DFT results

With r2SCAN+D3(BJ), we obtain for C12H4F4Cl2O2 in P-1, triclinic (at 1 GPa) an average volume per atom of 11.5 Å3/atom. With DFT-PBEsol, we obtain for Cu3CrTe4 in P-43m, cubic an average volume per atom of 24.5 Å3/atom.